At the DFT-r2SCAN level, Ni3AuAs8 (R-3) shows a bulk resistivity times mean free path along the axis where the product is largest of 23.7 ×10⁻¹⁶ Ω m².